Simulation summary

* gaseous TiCl3(NMe3), name: trichloro(trimethylamine)titanium: ωB97M-V//ωB97X-D3(BJ) (remark: not checked against measurements) EA (adiabatic) 1.54 eV